Pt3Au (Pm-3m) by PET-OMAD-S (machine-learned potential) => aggregate shear-wave velocity V_S 1.381 km s⁻¹, Θ_D (elastic) 187.3 K